Simulation summary

DFT (PBE) predicts that the (10-10) surface of PdNi2 (space group P-3m1) (9.1 Å film) has a surface energy σ of 1.72 J/m2.